(1 0 0) D022 NbAl3 surface, 3.8 Å slab by optB88-vdW (remark: doubtful: it includes the strain energy of another functional's geometry) => E_surf 2.06 J/m^2
(10-11) PtCu4 surface (R-3m, #166), 4.5 Å slab by PET-OMat-S (machine-learned potential) => E_surf 1.67 J/m^2
(1 0 0) MoSi2-type Zr2Pd surface, 8.3 Å slab by PBEsol => E_surf 2.11 J/m^2
(0 1 0) NiCu5 surface (C2/m, #12), 7.5 Å slab by r²SCAN (remark: doubtful: it includes the strain energy of another functional's geometry) => E_surf 1.87 J/m^2
(11-20) ZnSiN2 surface (R3m, #160), 4.6 Å slab by vdW-DF-cx (remark: doubtful: it includes the strain energy of another functional's geometry) => E_surf 1.85 J/m^2
(1 0 0) epsilon-Cu3Sn surface (Pmmn, #59), 4.3 Å slab by LDA (remark: doubtful: it includes the strain energy of another functional's geometry) => E_surf 1.25 J/m^2
(10-10) α-Hf surface, 5.5 Å slab by r²SCAN (remark: doubtful: it includes the strain energy of another functional's geometry) => E_surf 2.12 J/m^2
(1 1 0) InSb surface, 4.6 Å slab by r2SCAN+rVV10 (remark: doubtful: it includes the strain energy of another functional's geometry) => E_surf 0.47 J/m^2
RuCuAl4 (P4/nmm), (100) surface, 8.3 Å film by PBE+rVV10L (remark: doubtful: it includes the strain energy of another functional's geometry) => E_surf 1.44 J/m^2
(1 1 1) L12 Zr3Al surface, 7.5 Å slab by PBEsol => E_surf 1.92 J/m^2
(11-20) AlBN2 surface (P3m1, #156), 10.0 Å slab by r²SCAN (remark: doubtful: it includes the strain energy of another functional's geometry) => E_surf 1.06 J/m^2
(1 0 0) IrAgSi2 surface (Pmn2_1, #31), 7.1 Å slab by rev-vdW-DF2 (remark: doubtful: it includes the strain energy of another functional's geometry) => E_surf 1.05 J/m^2
(1 0 0) Ga2S3 surface (Imm2, #44), 7.3 Å slab by LDA => E_surf 0.59 J/m^2
HfPtGe2 (Pmn21), (100) surface, 5.8 Å film by rev-vdW-DF2 (remark: doubtful: it includes the strain energy of another functional's geometry) => E_surf 1.53 J/m^2
PtPdSi (C2/m), (010) surface, 5.9 Å film by PBEsol => E_surf 1.56 J/m^2
(0001) dhcp Co surface (P6_3/mmc, #194), 4.0 Å slab by PBE (remark: doubtful: it includes the strain energy of another functional's geometry) => E_surf 2.06 J/m^2; vs observed: Co (phase not stated): mean surface energy = 2.282 J/m² (high temperature, printed temperature unit doubtful)